According to EAM (force field), Pt2CoCu9 (space group P4/mmm) (remark: without LO-TO splitting) has an ω_max(Γ) of 285 1/cm.